Crystal, Symmetry, Functional, Result
Eu4OBr6, P63mc, r2SCAN+rVV10, electron density of states mass 0.20 m_e; effective density of conduction states at 300 K 2.3e+18 per cm³; distance to the next conduction band of its spin 0.18 eV; distance to the conduction bottom of the other spin 0.46 eV; hole density of states mass 17 m_e; effective density of valence states at 300 K 1.7e+21 per cm³
K₄Np₃PuS₈, "R3̄m, no. 166", r2SCAN+rVV10, electron mass (in the ab plane) 4.0 m_e
BaPtCd₂, "Cmcm, no. 63", r2SCAN meta-GGA, bulk modulus 45 GPa
CsPr(SeO₄)₂, "P3̄, no. 147", r2SCAN meta-GGA, electron effective mass 0.63 m_e